HSE06 on r2SCAN+rVV10 geometries run on perovskite SrTiO3 with 3 Ba for Sr in 4 formula units, lowest arrangement found, (001) film clamped to the lattice of SrVO3, space group P4mm (remark: not checked against measurements; functionals give different forms of the perovskite cell; for one orientation of the dopants) finished: calculated E_g = 3.48 eV
r2SCAN+rVV10 run on Pca2₁ Hf0.5Zr0.5O2 with 3.12% Sr on cation sites, compensated by vacancies on 1.56% of O sites, film orientation (001), -3% biaxial strain, Zr16Hf15SrO63 simulation cell, one quasi-random structure finished: average dynamical charge of Sr, Born (transverse) = 2.68 e, average dynamical charge of Hf, Born (transverse) = 5.23 e, average dynamical charge of Zr, Born (transverse) = 5.31 e, average dynamical charge of O, Born (transverse) = -2.64 e
rev-vdW-DF2 run on Ti(N(CH3)2)2Cp adsorbed on Al-terminated Al3Ti(110) (remark: this method missed its lab check) finished: formation energy (reference phases: Ti(s), CH4(g), NH3(g), H2(g)) = 5.96 eV
rev-vdW-DF2 run on antiparallel bilayer of SnS2 on HfS2 in AbC CbA stacking, site order bottom to top, uppercase = anion, coherently strained layers (remark: not checked against measurements) finished: potential step (top vacuum minus bottom vacuum) = 64.5 mV